{"compound": "gaseous Si(NH2)(OMe)", "system": "name: amido(methoxo)silicon", "method": "binary-encounter-Bethe (BEB) theory on Hartree-Fock orbitals with an ωB97M-V threshold", "remark": "not checked against measurements", "k_ion (Maxwellian electrons, k_BT = 2 eV) [m³/s]": 3.7e-16, "k_ion (Maxwellian electrons, k_BT = 3 eV) [m³/s]": 2.5e-15, "k_ion (Maxwellian electrons, k_BT = 5 eV) [m³/s]": 1.5e-14, "k_ion (Maxwellian electrons, k_BT = 10 eV) [m³/s]": 7e-14}
{"compound": "gaseous InCl2(OPh)", "system": "name: dichloro(phenoxo)indium", "method": "binary-encounter-Bethe (BEB) theory on Hartree-Fock orbitals with an ωB97M-V threshold", "remark": "not checked against measurements", "k_ion (Maxwellian electrons, k_BT = 2 eV) [m³/s]": 6.5e-16, "k_ion (Maxwellian electrons, k_BT = 3 eV) [m³/s]": 4.7e-15, "k_ion (Maxwellian electrons, k_BT = 5 eV) [m³/s]": 2.9e-14, "k_ion (Maxwellian electrons, k_BT = 10 eV) [m³/s]": 1.5e-13}
{"compound": "gaseous LaCl3(SMe2)", "system": "name: trichloro(dimethyl sulfide)lanthanum", "method": "binary-encounter-Bethe (BEB) theory on Hartree-Fock orbitals with an ωB97M-V threshold", "remark": "not checked against measurements; Hartree-Fock's electronic state may differ from DFT's", "k_ion (Maxwellian electrons, k_BT = 2 eV) [m³/s]": 4.6e-16, "k_ion (Maxwellian electrons, k_BT = 3 eV) [m³/s]": 4.3e-15, "k_ion (Maxwellian electrons, k_BT = 5 eV) [m³/s]": 3e-14, "k_ion (Maxwellian electrons, k_BT = 10 eV) [m³/s]": 1.6e-13}
{"compound": "gaseous ZnEt(SMe)", "system": "name: ethyl(methanethiolato)zinc", "method": "binary-encounter-Bethe (BEB) theory on Hartree-Fock orbitals with an ωB97M-V threshold", "remark": "not checked against measurements", "k_ion (Maxwellian electrons, k_BT = 2 eV) [m³/s]": 6.3e-16, "k_ion (Maxwellian electrons, k_BT = 3 eV) [m³/s]": 4.3e-15, "k_ion (Maxwellian electrons, k_BT = 5 eV) [m³/s]": 2.4e-14, "k_ion (Maxwellian electrons, k_BT = 10 eV) [m³/s]": 1.1e-13}
{"compound": "gaseous MoH2Cl", "system": "name: chlorodihydridomolybdenum", "method": "binary-encounter-Bethe (BEB) theory on Hartree-Fock orbitals with an ωB97M-V threshold", "remark": "not checked against measurements; Hartree-Fock's electronic state may differ from DFT's", "k_ion (Maxwellian electrons, k_BT = 2 eV) [m³/s]": 2.4e-16, "k_ion (Maxwellian electrons, k_BT = 3 eV) [m³/s]": 2e-15, "k_ion (Maxwellian electrons, k_BT = 5 eV) [m³/s]": 1.3e-14, "k_ion (Maxwellian electrons, k_BT = 10 eV) [m³/s]": 6.8e-14}
{"compound": "gaseous CH2I2", "system": "name: diiodomethane", "method": "binary-encounter-Bethe (BEB) theory on Hartree-Fock orbitals with an ωB97M-V threshold", "remark": "not checked against measurements", "k_ion (Maxwellian electrons, k_BT = 2 eV) [m³/s]": 7e-16, "k_ion (Maxwellian electrons, k_BT = 3 eV) [m³/s]": 4.9e-15, "k_ion (Maxwellian electrons, k_BT = 5 eV) [m³/s]": 2.7e-14, "k_ion (Maxwellian electrons, k_BT = 10 eV) [m³/s]": 1.2e-13}